Calculated properties

r²SCAN+rVV10 run on Cm2Br5 (P2_1/m, No. 11) finished: total magnetic moment = 0.00 μB per formula unit
r²SCAN run on Cm2Ge2O7 (P1, No. 1) finished: total magnetic moment = 0.00 μB per formula unit
r²SCAN+rVV10 run on Cs2LiCmI6 (Fm-3m) finished: total magnetic moment = 7 μB per formula unit, magnetic polarization J = 0.19 T
r²SCAN+rVV10 run on CmH2Br (R-3m, No. 166) finished: total magnetic moment = 0.00 μB per formula unit
r²SCAN run on Rb3CmSb2O6 (P-3m1, No. 164) finished: total magnetic moment = 0.00 μB per formula unit
r²SCAN run on LaCmS3 (Pnma, No. 62) finished: total magnetic moment = 0.00 μB per formula unit
r²SCAN run on Li7CmO6 (P1, No. 1) finished: total magnetic moment = 5 μB per formula unit, magnetic polarization J = 0.41 T
r²SCAN+U run on CaMnCmTiO6 (Pc) finished: total magnetic moment = 3 μB per formula unit, magnetic polarization J = 0.30 T
r²SCAN run on CmSb3O9 (Cmcm, No. 63) finished: total magnetic moment = 0.00 μB per formula unit
r²SCAN run on Rb2CmTe3O12 (C2/m, No. 12) finished: total magnetic moment = 0.00 μB per formula unit
r²SCAN run on Cm2(CN2)3 (C2/m) finished: total magnetic moment = 0.00 μB per formula unit
r²SCAN run on CmZn3As3 (R-3, No. 148) finished: total magnetic moment = 0.00 μB per formula unit